| compound | symmetry | system | functional | remark | result |
|---|---|---|---|---|---|
| RbAu | Pm-3m | on the lattice of CsAu | DFT-r2SCAN | - | mean distance to the closest neighbouring atom 3.706 angstrom; average of the 8 shortest interatomic distances from the Rb site 3.706 angstrom |
| ZrSnSe2Te2 | - | sheet | DFT-PBE | - | mean distance to the closest neighbouring atom 2.770 angstrom; thickness between the outermost atoms 3.446 angstrom; lattice constant a 3.892 angstrom; length of lattice vector b 7.061 angstrom; average of the 6 shortest interatomic distances from the Zr site 2.820 angstrom |
| ZnHgSSe | P3m1 | (0001)-plane biaxial strain: -4.5%, cell clamped out of plane | DFT-PBE | - | mean distance to the closest neighbouring atom 2.412 angstrom; shortest Zn nearest-neighbour distance 2.292 angstrom; first-shell Zn bond distance (max.) 2.429 angstrom |
| GaInSeTe | Cm | (100)-plane biaxial strain: -1.5%, cell clamped out of plane | DFT-PBEsol | - | mean distance to the closest neighbouring atom 2.806 angstrom; shortest Ga nearest-neighbour distance 2.744 angstrom; first-shell Ga bond distance (max.) 2.951 angstrom |
| ZrW2N3 | P3m1 | using the W2MoN3 cell parameters | DFT-PBE | - | mean distance to the closest neighbouring atom 1.987 angstrom; average of the 4 shortest interatomic distances from the Zr site 2.090 angstrom |
| SbAsN2 | - | sheet, +0.75% biaxial strain in its plane | DFT-PBE | - | mean distance to the closest neighbouring atom 1.958 angstrom; thickness between the outermost atoms 2.467 angstrom; shortest As nearest-neighbour distance 1.904 angstrom; first-shell As bond distance (max.) 1.948 angstrom |
| SnSiSe4 | - | ultrathin sheet | DFT-PBEsol | - | mean distance to the closest neighbouring atom 2.518 angstrom; thickness between the outermost atoms 3.070 angstrom; lattice constant a 3.617 angstrom; length of lattice vector b 6.357 angstrom; average of the 6 shortest interatomic distances from the Si site 2.498 angstrom |
| In4Sb3P | P-43m | +1.5% uniaxial deformation along [110], cell otherwise fixed | DFT (LDA) | - | mean distance to the closest neighbouring atom 2.667 angstrom; shortest Sb nearest-neighbour distance 2.784 angstrom; first-shell Sb bond distance (max.) 2.796 angstrom |
| TaHfS2Se2 | Pm | (100)-plane biaxial strain: +3%, cell clamped out of plane | PBE+D3(BJ) | - | mean distance to the closest neighbouring atom 2.546 angstrom; shortest Se nearest-neighbour distance 2.612 angstrom; first-shell Se bond distance (max.) 2.690 angstrom |
| YInAlN3 | P21 | +3.6% shear strain between [100] and [010] | DFT-PBEsol | - | mean distance to the closest neighbouring atom 1.996 angstrom; shortest N nearest-neighbour distance 1.877 angstrom; first-shell N bond distance (max.) 1.922 angstrom |
| In4PAs2Sb | Amm2 | +1.6% uniaxial deformation along [010], cell otherwise fixed | DFT-PBE | - | mean distance to the closest neighbouring atom 2.672 angstrom; shortest In nearest-neighbour distance 2.635 angstrom; first-shell In bond distance (max.) 2.834 angstrom |
| CrNbHfN3 | P3m1 | +2% uniaxial deformation along [0001], cell otherwise fixed | DFT-PBEsol | - | mean distance to the closest neighbouring atom 2.150 angstrom; shortest N nearest-neighbour distance 2.067 angstrom; first-shell N bond distance (max.) 2.237 angstrom |
| WTa | Cmmm | (100)-plane biaxial strain: -3.6%, cell clamped out of plane | DFT-PBEsol | - | mean distance to the closest neighbouring atom 2.700 angstrom; shortest Ta nearest-neighbour distance 2.700 angstrom; first-shell Ta bond distance (max.) 2.725 angstrom |
| Ni4Ti4GeSi3 | Pm | [010]–[001] shear strain: +2.25% | DFT-PBEsol | - | mean distance to the closest neighbouring atom 2.374 angstrom; shortest Ni nearest-neighbour distance 2.259 angstrom; first-shell Ni bond distance (max.) 2.943 angstrom |
| AlFeBi2O6 | R3 | +2.25% uniaxial deformation along [0001], cell otherwise fixed | DFT-PBEsol | not the ground state | mean distance to the closest neighbouring atom 1.993 angstrom; shortest O nearest-neighbour distance 1.887 angstrom; first-shell O bond distance (max.) 1.993 angstrom |
| CdPbSSe | R3m | using the PbHgSSe cell parameters | DFT-PBEsol | - | mean distance to the closest neighbouring atom 2.828 angstrom; average of the 6 shortest interatomic distances from the Cd site 2.798 angstrom |
| GaP | F-43m | on the lattice of GaAs | DFT-PBEsol | - | mean distance to the closest neighbouring atom 2.452 angstrom; average of the 4 shortest interatomic distances from the P site 2.452 angstrom |
| MgCd3Se4 | Amm2 | on the lattice of MgCd3S4 | DFT-PBE | - | mean distance to the closest neighbouring atom 2.520 angstrom; average of the 4 shortest interatomic distances from the Se site 2.544 angstrom |
| PdNiGe2 | Pmc21 | on the lattice of PdNiSi2 | DFT-PBE | - | mean distance to the closest neighbouring atom 2.360 angstrom; average of the 8 shortest interatomic distances from the Ge site 2.528 angstrom |
| WMoSeS2Te | - | sheet, +1.6% uniaxial strain along a shortest lattice vector, other dimensions held | DFT-PBEsol | - | mean distance to the closest neighbouring atom 2.469 angstrom; thickness between the outermost atoms 3.418 angstrom; shortest S nearest-neighbour distance 2.392 angstrom; first-shell S bond distance (max.) 2.423 angstrom |
| AgPt | Pm | using the AuAg cell parameters | DFT-PBEsol | - | mean distance to the closest neighbouring atom 2.828 angstrom; average of the 12 shortest interatomic distances from the Pt site 2.867 angstrom |
| SiPb | I-4m2 | using the SiSn cell parameters | DFT-PBEsol | - | mean distance to the closest neighbouring atom 2.753 angstrom; average of the 6 shortest interatomic distances from the Pb site 2.832 angstrom |
| ZrHfO4 | P21/c | [001]–[010] shear strain: +1.12% | DFT (LDA) | - | mean distance to the closest neighbouring atom 2.064 angstrom; shortest Hf nearest-neighbour distance 2.057 angstrom; first-shell Hf bond distance (max.) 2.074 angstrom |
| Ti4Ni3P8 | P-4m2 | -2.4% biaxial strain in the (001) plane, other dimensions held | DFT-PBE | - | mean distance to the closest neighbouring atom 2.351 angstrom; shortest Ni nearest-neighbour distance 2.153 angstrom; first-shell Ni bond distance (max.) 2.404 angstrom |